In monomer at an A step (square microfacet) on Rh(111) | transition-state theory on PBEsol (remark: the same calculation in r2SCAN+rVV10 missed its lab check on barriers; only a scale, as the barrier is under 3 kT) | rate constant k(100 °C) per path for terrace hops: 9.5e+10 s⁻¹ | rate constant k(250 °C) per path for terrace hops: 2e+11 s⁻¹ | rate constant k(400 °C) per path for terrace hops: 3e+11 s⁻¹